{"compound": "AuAl2", "space_group": "Fm-3m", "system": "interstitial S, S takes a site of Au and pushes that atom out, under 1 bar of S2, if no compound forms", "method": "PBEsol on rescaled r²SCAN geometries", "remark": "not checked against measurements; the lowest interstitial has a host atom off its site, which may take a high barrier to reach; in the undisturbed crystal it would dissolve less, bind to vacancies more strongly and perhaps move faster", "log10 of the equilibrium concentration of dissolved S in atoms per host atom at 100 °C": -16.2, "log10 of the equilibrium concentration of dissolved S in atoms per host atom at 400 °C": -10.8, "log10 of the equilibrium concentration of dissolved S in atoms per host atom at 800 °C": -8.2}
{"compound": "Mo3Si", "space_group": "Pm-3n", "system": "interstitial S, under 1 bar each of H2S and H2, if no compound forms", "method": "r²SCAN", "remark": "not checked against measurements", "log10 of the equilibrium concentration of dissolved S in atoms per host atom at 100 °C": -81.2, "log10 of the equilibrium concentration of dissolved S in atoms per host atom at 400 °C": -45.9, "log10 of the equilibrium concentration of dissolved S in atoms per host atom at 800 °C": -29.4}
{"compound": "cubic ZrN (zirconium(III) nitride)", "space_group": "Fm3̄m, #225", "system": "point defect Sᵢ, S kicks out one N and occupies its site, H₂S and H₂ partial pressures of 1 bar each, neglecting compound formation", "method": "RPBE on rescaled r²SCAN geometries", "remark": "not checked against measurements; the lowest interstitial has a host atom off its site, which may take a high barrier to reach; in the undisturbed crystal it would dissolve less, bind to vacancies much more strongly and perhaps move faster; the small cell strains the interstitial, raising its energy", "log10 of the equilibrium concentration of dissolved S in atoms per host atom at 100 °C": -74.6, "log10 of the equilibrium concentration of dissolved S in atoms per host atom at 400 °C": -42.2, "log10 of the equilibrium concentration of dissolved S in atoms per host atom at 800 °C": -27.0}
{"compound": "TiSi2", "space_group": "Cmcm", "system": "interstitial S, under 1 bar of S2, if no compound forms", "method": "RPBE on rescaled r²SCAN geometries", "remark": "not checked against measurements", "log10 of the equilibrium concentration of dissolved S in atoms per host atom at 100 °C": -62.1, "log10 of the equilibrium concentration of dissolved S in atoms per host atom at 400 °C": -36.6, "log10 of the equilibrium concentration of dissolved S in atoms per host atom at 800 °C": -24.8}
{"compound": "tetragonal TiAl₃ (titanium trialuminide)", "space_group": "I4/mmm, #139", "system": "point defect Sᵢ, in equilibrium with S₂ at 1 bar, compound phases excluded", "method": "RPBE on rescaled r²SCAN geometries", "remark": "not checked against measurements", "log10 of the equilibrium concentration of dissolved S in atoms per host atom at 100 °C": -26.5, "log10 of the equilibrium concentration of dissolved S in atoms per host atom at 400 °C": -17.1, "log10 of the equilibrium concentration of dissolved S in atoms per host atom at 800 °C": -12.7}